Simulation summary

Task: estimate the transition-state theory on HSE06-D3(BJ)//r²SCAN+rVV10 result for the reaction O-H* + Ru(tmm)(CO)3 → O-Ru(CO)3(tmm·H)* (Ru(tmm)(CO)3 = tricarbonyl(trimethylenemethane)ruthenium) at a full inhibitor layer of trimethoxy(propyl)silane (bound by Si(nPr)(OMe)3 + H* → SiC5H13O2* + CH4O; 2.8 per nm²), less one molecule per cell, on amorphous SiO2 with 4.1 OH per nm² (1.45 nm² cell, gas at 10 Pa) (remark: not checked against measurements; an unconfirmed saddle; one patch of a glass that a learned potential made; the slab has a lower form; with estimated vibrations).
Answer: Arrhenius activation energy of the surface reaction starting from the adsorbed state at 250 °C 1.55 eV, lg(k/s⁻¹) for the reaction starting from the adsorbed state, 250 °C -2.9, log10 kr (reverse reaction, kr in s⁻¹) at 250 °C 4.0 and lg(rf / s⁻¹) per site, reverse reaction excluded, T = 250 °C -9.2

Task: estimate the transition-state theory on ωB97M-V//r²SCAN+rVV10 result for the reaction Mo(CO)5* + H2 → Mo(CO)5(H2) (which leaves the surface) on amorphous Si3N4 with 4.3 NH2 and 4.3 NH per nm², carrying the product of Mo(CO)6 → Mo(CO)5* + CO (1.16 nm² cell, gas at 10 Pa) (remark: not checked against measurements; its edge-sharing tetrahedra may be unusually reactive; one patch of a glass that a learned potential made; the slab has a lower form).
Answer: Arrhenius activation energy of the surface reaction starting from the adsorbed state at 250 °C 0.99 eV, lg(k/s⁻¹) for the reaction starting from the adsorbed state, 250 °C 2.1, log10 kr (reverse reaction, kr in s⁻¹) at 250 °C 8.5, Arrhenius desorption energy E_des of the gaseous product, T = 250 °C 0.56 eV, log10 of the desorption rate constant of the gaseous product in s⁻¹ at 250 °C 12.9 and log10 of the fraction of impinging molecules that react at 250 °C -10.5

Task: estimate the transition-state theory on optB88-vdW//r²SCAN+rVV10 result for the reaction TiCl4 → TiCl3* + Cl* on bare Ru(0001) surface (1.01 nm² cell, gas at 10 Pa) (remark: r2SCAN+rVV10 missed its lab check on sticking probabilities; a higher saddle may lie on the way; other bonds change too).
Answer: Arrhenius activation energy of the surface reaction starting from the adsorbed state at 250 °C 0.22 eV, lg(k/s⁻¹) for the reaction starting from the adsorbed state, 250 °C 10.7, log10 kr (reverse reaction, kr in s⁻¹) at 250 °C 9.7 and lg(rf / s⁻¹) per site, reverse reaction excluded, T = 250 °C 4.2

Q: What does transition-state theory on r²SCAN+rVV10 give for the reaction Si2Cl6 → Si2Cl3* + Cl* + Cl* + Cl* (in which further bonds part too) on bare W(110) surface (1.13 nm² cell, gas at 10 Pa) (remark: this method missed its lab check on sticking probabilities; a lower, reacted state exists)?
A: The Arrhenius activation energy of the surface reaction starting from the adsorbed state at 250 °C is 0.12 eV, the lg(A/s⁻¹) for the forward reaction of the adsorbed reactant, T = 250 °C is 12.3, the lg(k/s⁻¹) for the reaction starting from the adsorbed state, 250 °C is 11.1 and the log10 of the fraction of impinging molecules that react at 250 °C is 0.0.

Task: estimate the transition-state theory on optB88-vdW//r²SCAN+rVV10 result for the reaction [C2H3O2]* + MoCp2H2 → H* + [C2H3O2]MoH(C5H5)2* (MoCp2H2 = bis(cyclopentadienyl)dihydridomolybdenum) at a full inhibitor layer of acetic acid (bound by AcOH → C2H3O2* + ½ H2; 5.6 per nm²) on bare TiN(100) (1.78 nm² cell, gas at 10 Pa) (remark: not checked against measurements; a higher saddle may lie on the way; an unconfirmed saddle; with estimated vibrations).
Answer: Arrhenius activation energy of the surface reaction starting from the adsorbed state at 250 °C 3.13 eV, lg(k/s⁻¹) for the reaction starting from the adsorbed state, 250 °C -17.9, log10 kr (reverse reaction, kr in s⁻¹) at 250 °C 2.2 and lg(rf / s⁻¹) per site, reverse reaction excluded, T = 250 °C -25.6